We ran r²SCAN on the (111) surface of NbWMn2 in Fm-3m (no spin) and found that its specific surface energy is 3.1 J/m².
When the (310) surface of Mg2ZnTe3 in Cmc21 is calculated with r²SCAN, the specific surface energy is 0.3 J/m².